{"formula": "cubic zinc sulfide", "experiment": "thermal conductivity = 0.27 W/(cm K) (cubic, 300 K)", "xc": "Boltzmann equation in r2SCAN", "ratio of κ_L in the most conductive direction to that in the least conductive at 300 K (Boltzmann transport, r²SCAN)": 1.00, "κ_lat along the lowest-conductivity axis (T = 300 K, BTE, r²SCAN) [W m-1 K-1]": 36.06, "mean relative phonon linewidth at 300 K (r2SCAN) [%]": 1.8, "directionally averaged lattice thermal conductivity κ_L at 300 K from the r2SCAN phonon BTE [W m-1 K-1]": 36.06}
{"formula": "Y2SiSe", "sg": "I4_1/amd", "xc": "Boltzmann equation in r2SCAN", "remark": "without scattering by electrons; metallic, and in good metals electrons carry most of the heat; the lattice part leaves out scattering by electrons, so may be too high", "ratio of κ_L in the most conductive direction to that in the least conductive at 300 K (Boltzmann transport, r²SCAN)": 1.16, "smallest principal value of the lattice thermal conductivity tensor at 300 K calculated with the r²SCAN functional [W m-1 K-1]": 19.52, "directionally averaged lattice thermal conductivity κ_L at 300 K from the r2SCAN phonon BTE [W m-1 K-1]": 21.56}